Calculated properties

| formula | symmetry | case | functional | result |
|---|---|---|---|---|
| Rb2W3O9(TeO3) | P31c | at 300 K | r2SCAN meta-GGA | median speed (heat carriers along the best direction) 1.4 km/s; median lifetime (heat carriers along the best direction) 3.2 ps |
| HfCu₂Sr₂S₅ | No. 12 | at 300 K | r2SCAN meta-GGA | median speed (heat carriers along the worst direction) 1.6 km/s; median lifetime (heat carriers along the worst direction) 11 ps |
| CuErBaS₃ | No. 63 | at 300 K | r2SCAN meta-GGA | median speed (heat carriers along the worst direction) 1.4 km/s; median lifetime (heat carriers along the worst direction) 16 ps |
| EuKSiS₄ | No. 4 | at 300 K | r2SCAN meta-GGA | median speed (heat carriers along the worst direction) 1.2 km/s; median lifetime (heat carriers along the worst direction) 14 ps |
| Ag2O3 | Fdd2 | at 600 K | r2SCAN meta-GGA | median speed (heat carriers along the worst direction) 1.5 km/s; median lifetime (heat carriers along the worst direction) 14 ps |
| Hf | No. 191 | at 300 K | r2SCAN meta-GGA | median speed (heat carriers along the best direction) 1.9 km/s; median lifetime (heat carriers along the best direction) 18 ps |
| WZn₂O₄ | No. 15 | at 300 K | r2SCAN+U | median speed (heat carriers along the best direction) 2.4 km/s; median lifetime (heat carriers along the best direction) 4.4 ps |
| Ni₃MgF₈ | No. 166 | at 300 K | r2SCAN+U+rVV10 | median speed (heat carriers along the best direction) 2.7 km/s; median lifetime (heat carriers along the best direction) 6.7 ps |
| BiYSe₃ | No. 160 | at 600 K | r2SCAN+rVV10 | median speed (heat carriers along the worst direction) 1.4 km/s; median lifetime (heat carriers along the worst direction) 56 ps |
| Hf2N2Se | P-3m1 | at 300 K | r2SCAN meta-GGA | median speed (heat carriers along the best direction) 1.7 km/s; median lifetime (heat carriers along the best direction) 16 ps |
| ZnCaBaP₂ | No. 36 | at 300 K | r2SCAN+rVV10 | median speed (heat carriers along the worst direction) 1.8 km/s; median lifetime (heat carriers along the worst direction) 25 ps |
| Sr2ScAlS5 | Cmc21 | at 600 K | r2SCAN meta-GGA | median speed (heat carriers along the worst direction) 2.3 km/s; median lifetime (heat carriers along the worst direction) 7.4 ps |